[MS0] Sc3 Se1 Si1, (100) film, ~15 Å thick, indexed on the ordered crystal's axes, outermost Sc replaced by Y: WF = 2.79 eV
[vdW-DF-cx] tetragonal La1 Mg1 Rh1 Si2 (100) (I-4m2, tetragonal), t_film = 10.3 Å: WF = 3.25 eV
[GGA-PBEsol] tetragonal Bi1 Ga1 Hf2 Pt2 (110) (I-42d, tetragonal), t_film = 4.5 Å: WF = 4.11 eV
[PBEsol+U+SOC] tetragonal Ag1 Gd2 Zn1 (110) (P4/mmm, tetragonal), t_film = 7.6 Å: WF = 3.38 eV
[r²SCAN] rhombohedral La1 Mg2 Sn2 Zn2 (11-20) (R-3m, rhombohedral), t_film = 9.4 Å: WF = 3.88 eV
[HSE] Ti2Rh3 (I4/mmm), (001) surface, 22.4 Å film: WF = 4.21 eV
[r2SCAN+SOC] tetragonal Au1 In4 Rh1 (101) (P4/mmm, tetragonal), t_film = 14.8 Å: WF = 4.17 eV
[optPBE-vdW] Zr2ZnAl, (010) film, about 8 Å thick (on the ordered crystal's own axes), with Sn for the outermost Al: WF = 3.64 eV
[HSE] ThCr2Si2-type SrCo2Si2 (100), t_film = 3.9 Å: WF = 3.41 eV
[HISS] ScHfP2 (I41/amd), (110) surface, 9.2 Å film: WF = 3.71 eV
[r²SCAN] trigonal La1 Si2 Sr1 Zn2 (11-20) (P-3m1, trigonal), t_film = 4.2 Å: WF = 3.08 eV
[r2SCAN+D3(BJ)-ATM] MgZrPd2 (Fm-3m), (110) surface, 6.9 Å film: WF = 3.99 eV
[BEEF-vdW] Ta5Mo4Co, (110) film, about 9 Å thick: WF = 4.83 eV
[GGA-PBEsol] Au3 Hf2, (110) film, film thickness ~7 Å: WF = 4.41 eV
[rSCAN] MoSi2-type OsAl2 (001), t_film = 12.4 Å: WF = 3.17 eV
[HSE] Nb3WMo8 (Immm), (001) surface, 4.7 Å film: WF = 3.75 eV
[r²SCAN] Fe3 Sn1, (10-10) film, thickness of about 9 Å, with substitution of the outermost Sn by Ge: WF = 4.59 eV
[BEEF-vdW] monoclinic Al4 Co1 Cu2 (100) (C2/m, monoclinic), t_film = 12.5 Å: WF = 4.32 eV
[MS0] hexagonal Be2 Hf1 (11-20) (P6/mmm, hexagonal), t_film = 7.5 Å: WF = 4.35 eV
[HISS+SOC] Au3Cu2, (001) film, about 13 Å thick ({111} on the underlying tetragonal axes), with Pd for the outermost Au: WF = 4.69 eV
[r2SCAN+SOC] rhombohedral Al1 Ba1 Zn2 (11-20) (R-3m, rhombohedral), t_film = 4.4 Å: WF = 3.33 eV
[LDA] cubic Os1 Sb1 Ta1 (110) (F-43m, cubic), t_film = 6.5 Å: WF = 4.60 eV
[HSE] tetragonal Co1 Fe3 Pt4 (110) (P4/mmm, tetragonal), t_film = 5.7 Å (remark: doubtful: the cells may be in different spin or electronic states, so their differences needn't come from the stated change): WF = 4.75 eV
[vdW-DF2] tetragonal Ir4 Rh3 (001) (I4/mmm, tetragonal), t_film = 13.3 Å: WF = 5.37 eV